Simulation summary

At the ωB97M-V//ωB97X-D3(BJ) level, gaseous Ga(O2CH)3 (name: tris(formato)gallium) shows a Ga 4s share of the extra electron's orbital in the rearranged anion of 39 %, a O 2p share of the extra electron's orbital in the rearranged anion of 27 %, a Ga 4p share of the extra electron's orbital in the rearranged anion of 23 %, a share of the extra electron's orbital in the rearranged anion that lies outside the free atoms' occupied shells of 6 % and a root-mean-square radius of the extra electron's orbital in the rearranged anion of 1.9 Å.